With scalar-relativistic CCSD(T), we obtain for an isolated pair of neutral Os and Hg atoms (lowest electronic state found, spin-unrestricted) (remark: less sure, as one determinant describes the pair poorly; unlike r2SCAN's) a difference between the numbers of majority- and minority-spin electrons at 2 Å of 2.